Computed values

| Compound | Symmetry | Case | Theory | Remark | Result |
|---|---|---|---|---|---|
| Pt$_{6}$Cu$_{8}$SnPb | #2 | - | HSE06 hybrid DFT | doubtful: it includes the strain energy of another functional's geometry | mixing energy relative to Pt$_{3}$Cu$_{4}$Sn and Pt$_{3}$Cu$_{4}$Pb in the C2/m structure 1.066 meV/atom |
| Ca$_{2}$Pd$_{3}$ | #127 | - | MACE-MPA-0 (machine-learned potential) | - | lowest optical phonon frequency at Γ (imaginary shown as negative) 44.03 cm-1 |
| LuOBr | R-3m | sheet, 1 layer | r2SCAN+D3(BJ) | - | hole effective mass m$_{h}$* harmonically averaged over directions 1.266 m0 |
| Zr$_{5}$Sn$_{3}$ | #193 | - | SOGGA | - | DOS within ~0.4 eV of E$_{F}$ 0.663 states/eV per atom |
| LaNi$_{2}$In | #194 | - | HSE06 hybrid DFT | doubtful: it includes the strain energy of another functional's geometry | formation energy from the elements -0.4 eV atom⁻¹ |
| ScZnIn$_{2}$ | #63 | neutral In vacancy (V$_{\mathrm{In}}$), pure-element reservoirs, 32-atom supercell | r2SCAN+SOC | doubtful: it includes the strain energy of another functional's geometry | E$_{f}$ 1.2 eV |
| Ba$_{2}$AuP | #160 | P-site Si (Si$_{\mathrm{P}}$), 1 in every 7 substituted | PBEsol+D3 | - | computed electronic gap between occupied and empty levels 0.203 eV |
| AgCuAsO4 | I-4 | Pb substituting for Ag, 1 in 4 | r2SCAN+rVV10 | - | total magnetic moment per cell 3 Bohr magnetons; largest atomic spin magnetic moment 0.564 Bohr magnetons |
| benitoite-type BaSi$_{4}$O$_{9}$ | - | Si-site Au (Au$_{\mathrm{Si}}$) (6-fold site), 1 in every 8 substituted | PBEsol+U | - | total magnetic moment per cell 1 Bohr magnetons; largest atomic spin magnetic moment 0.389 Bohr magnetons |
| MoIr$_{8}$ (1 0 0) | #139 | d$_{slab}$ = 4.1 Å | HSE06 hybrid DFT | - | work function φ 4.5 eV |
| SrMn$_{2}$C$_{2}$ (1 0 0) | #139 | d$_{slab}$ = 7.1 Å | DFT (PBEsol) | - | DOS within ~0.2 eV of E$_{F}$ 0.749 states/eV per atom; near-E$_{F}$ spin polarization -26.18 %; largest atomic spin magnetic moment 1.417 Bohr magnetons |
| Pb$_{4}$SSe$_{3}$ (1 0 0) | #11 | d$_{slab}$ = 8.6 Å | HSE06 hybrid DFT | - | ionization potential (IP) 4.9 eV |
| Sr$_{2}$MgPd$_{4}$Si$_{3}$ | #115 | neutral antisite Si on the Pd sublattice (Si$_{\mathrm{Pd}}$) (site 1 of 3), calculated in a cell of 40 atoms | HSE06 hybrid DFT | - | DOS within ~0.4 eV of E$_{F}$ 0.383 states/eV per atom |
| Al$_{2}$Ga$_{4}$N$_{2}$P$_{3}$As | #1 | - | r2SCAN meta-GGA | - | calculated density 4.258 g cm⁻³; avg. NN distance r$_{NN}$ 2.128 Å; a 6.287 Å; cell length b 6.298 Å; c-axis length 6.323 Å; mean nearest-neighbour distance of Ga 2.048 Å |
| NbRh$_{5}$Si | #123 | Rh-site Fe (Fe$_{\mathrm{Rh}}$) (11-fold site), 1 in every 20 substituted | r2SCAN meta-GGA | - | a 3.904 Å; c-axis length 6.638 Å; average nearest-neighbor distance at the 11-coordinate dopant site 2.677 Å; relative change in volume per atom -0.068 % |
| Cu3ZnF8 | Cm | Sb substituting for Cu (site 2 of 3), 1 in 9 | DFT (PBEsol) | - | DOS within ~0.4 eV of E$_{F}$ 0.287 states/eV per atom; largest atomic spin magnetic moment 0.717 Bohr magnetons |
| Zr$_{3}$TaSi$_{4}$C$_{8}$ | #1 | - | SevenNet-l3i5 (machine-learned potential) | - | atomic volume 13 A^3/atom |
| Ti2Ir2Co2ZnIn | P-4m2 | - | DFT (PBEsol) | - | DOS within ~0.4 eV of E$_{F}$ 0.498 states/eV per atom; near-E$_{F}$ spin polarization 33.54 %; largest atomic spin magnetic moment 0.610 Bohr magnetons |
| Ti5Se4 | I4/m | (101) surface, 9.7 Å film | DFT (PBEsol) | - | DOS within ~0.2 eV of E$_{F}$ 0.948 states/eV per atom |
| TaNb$_{3}$C$_{2}$N$_{2}$ | #187 | neutral Nb vacancy (V$_{\mathrm{Nb}}$) (next to 6 N), calculated in a cell of 32 atoms | HSEsol+SOC | - | DOS within ~0.4 eV of E$_{F}$ 0.299 states/eV per atom |
| D1a WNi$_{4}$ (1 0 1) | - | d$_{slab}$ = 9.0 Å | SevenNet-l3i5 (machine-learned potential) | - | γ$_{surf}$ 2.8 J/m^2 |
| Ca$_{4}$AsBiO | #107 | O-site H (H$_{\mathrm{O}}$), 1 in every 5 substituted | optPBE-vdW | doubtful: it includes the strain energy of another functional's geometry | energy of substitution 6.0 eV |
| NaGdSe$_{2}$ (11$\bar{2}$0) | #166 | d$_{slab}$ = 8.3 Å | DFT (PBEsol) | - | avg. NN distance r$_{NN}$ 2.787 Å; film thickness (nucleus to nucleus) 6.360 Å; separation of the closest pair of atoms 2.720 Å |
| GaAl$_{2}$As$_{2}$Sb | #44 | - | DFT-LDA | - | effective mass of electrons 0.07 m0 |